Computed values

| compound | case | method | remark | result |
|---|---|---|---|---|
| Zn2SnO4 (P4122) with H on 6.25% of the O sites (3.1×10²¹ cm⁻³) | periodic array of neutral dopants, site beside 3 Zn and 1 Sn, at the undoped r2SCAN lattice, site symmetry 1 | r2SCAN meta-GGA | not checked against measurements | mean NN distance d$_{NN}$ of H 2.214 angstrom; shortest nearest-neighbour bond length at the hydrogen atom 1.740 angstrom; longest bond length around H 2.597 angstrom; H displacement from the substitutional site 0.39 angstrom; average nearest-neighbor distance of the replaced atom in the undoped crystal 2.042 angstrom; ⟨Δa/a⟩ expected on full cell relaxation 0.436 % |
| baddeleyite (O$_2$Zr) | $\mathrm{H_{i}}$–$\mathrm{Ta_{Zr}}$ center, charge +1, spin 1/2, about C1 symmetry, nucleus: Zr with 7 O at 2.05 to 2.25 Å, 3.4 Å from the atom with the most spin | HSE06 hybrid DFT | this charge is never the stable one | spin-up minus spin-down electron count in the atom's Voronoi cell 0.015 electrons; s-orbital spin population in the atom's PAW sphere 0.003 electrons; d contribution to the site's PAW-sphere spin magnetisation 0.011 electrons |